Calculated properties

| crystal | method | remark | VBO (film relative to the substrate) [eV] | CBO (film relative to the substrate) [eV] |
|---|---|---|---|---|
| cubic CaO(100)/orthorhombic GeSe(100) heterostructure | r²SCAN+rVV10 with HSE06 band edges | - | -1.86 | 2.12 |
| cubic BaF2(111)/tetragonal AgAlTe2(101) heterostructure, lattice match 2 | r²SCAN+rVV10 with HSE06 band edges | - | -4.59 | 2.28 |
| orthorhombic Si2N2O(100)/tetragonal Ca3BN3(110) heterostructure, lattice match 2 | r²SCAN+rVV10 with HSE06 band edges | - | -2.99 | 2.37 |
| 4H SiC(11-20) on Cmc21 Si2N2O(110) | r²SCAN+rVV10 with HSE06 band edges | - | 1.87 | -1.64 |
| tetragonal LaOBr(001)/tetragonal PrOCl(001) heterostructure | r²SCAN+rVV10 with HSE06 band edges | 4f levels left out | 0.358 | -0.509 |
| P-3m1 MgI2(0001) on P4/mmm K2PtCl4(100) | r²SCAN+rVV10 with HSE06 band edges | - | -1.29 | -0.219 |
| cubic ZnS(100)/orthorhombic Sr2Sn(001) heterostructure | r²SCAN+rVV10 with HSE06 band edges | - | -2.05 | 0.827 |
| Fm-3m Na2S(110) on Fm-3m KCl(100) | r²SCAN+rVV10 with HSE06 band edges | - | 2.49 | -0.523 |
| tetragonal AlInP2(001) [zincblende (100)]/orthorhombic BaNb2O6(021) heterostructure | r²SCAN+rVV10 with HSE06 band edges | - | 3.67 | 1.52 |
| rhombohedral KYS2(10-14)/cubic ZnTe(110) heterostructure | r²SCAN+rVV10 with HSE06 band edges | - | -1.25 | -0.0273 |
| cubic RbF(100)/cubic ZnSe(110) heterostructure, lattice match 2 | r²SCAN+rVV10 with HSE06 band edges | - | -1.33 | 4.07 |
| P63/mmc MoTe2(0001) on Fd-3m Si(111) | r²SCAN+rVV10 with HSE06 band edges | - | -0.0690 | 0.0238 |
| cubic Lu2O3(110)/cubic Cu3NbSe4(110) heterostructure | r²SCAN+rVV10 with HSE06 band edges | - | -1.68 | 1.88 |
| orthorhombic CaSO4(100)/tetragonal ZrO2(101) heterostructure | r²SCAN+rVV10 with HSE06 band edges | - | -0.395 | 2.13 |
| I-42d CdSnP2(110) on F-43m InP(110) | r²SCAN+rVV10 with HSE06 band edges | - | 0.0387 | -0.144 |
| cubic AlSb(110)/cubic ZnS(110) heterostructure | r²SCAN+rVV10 with HSE06 band edges | - | 1.47 | -0.375 |
| cubic Ag2O(110)/cubic LaAlO3(110) heterostructure | r²SCAN+rVV10 with HSE06 band edges | - | 1.44 | -2.39 |
| tetragonal AgInS2(101)/cubic CdSe(110) heterostructure, lattice match 2 | r²SCAN+rVV10 with HSE06 band edges | - | 0.0916 | 0.155 |
| P63mc CdS(0001)B on P-3m1 Li2CeP2(0001), fit 2 | r²SCAN+rVV10 with HSE06 band edges | - | -0.699 | 0.0572 |
| rhombohedral TeO3(11-20)/cubic SrZrO3(110) heterostructure | r²SCAN+rVV10 with HSE06 band edges | - | -0.985 | -2.69 |
| orthorhombic AlGaN2(100) [wurtzite (11-20)]/orthorhombic K2S3(010) heterostructure | r²SCAN+rVV10 with HSE06 band edges | - | -1.51 | 0.515 |
| cubic AlP(100)/orthorhombic BaNb2O6(021) heterostructure | r²SCAN+rVV10 with HSE06 band edges | - | 3.08 | 1.01 |
| orthorhombic ZnCl2(010)/orthorhombic CsS(101) heterostructure, lattice match 2 | r²SCAN+rVV10 with HSE06 band edges | - | -3.09 | -0.229 |
| cubic NaCl(100)/orthorhombic BaNb2O6(021) heterostructure | r²SCAN+rVV10 with HSE06 band edges | - | -0.0207 | 2.32 |
| tetragonal TeO2(110)/cubic CaF2(111) heterostructure | r²SCAN+rVV10 with HSE06 band edges | - | 2.75 | -2.62 |
| Fm-3m CeO2(111) on P-3m1 MgBe2N2(0001) | r²SCAN+rVV10 with HSE06 band edges | - | -2.07 | -4.02 |
| P-3m1 MgBr2(0001) on P-3m1 CaZn2P2(0001) | r²SCAN+rVV10 with HSE06 band edges | - | -4.03 | -0.0691 |
| cubic K2O(110)/cubic CsBr(110) heterostructure, lattice match 2 | r²SCAN+rVV10 with HSE06 band edges | - | 2.63 | 0.282 |
| monoclinic HfO2(10-1)/orthorhombic AgCd2GaS4(110) heterostructure | r²SCAN+rVV10 with HSE06 band edges | - | -1.47 | 1.97 |
| Fm-3m CaF2(110) on F-43m ZnSe(110) | r²SCAN+rVV10 with HSE06 band edges | - | -4.59 | 2.56 |
| rhombohedral AlF3(01-12)/SiO2(001) (P4_12_12) heterostructure | r²SCAN+rVV10 with HSE06 band edges | - | -1.87 | 1.32 |
| cubic ZnS(110)/cubic Y2O3(110) heterostructure | r²SCAN+rVV10 with HSE06 band edges | - | 1.67 | -0.606 |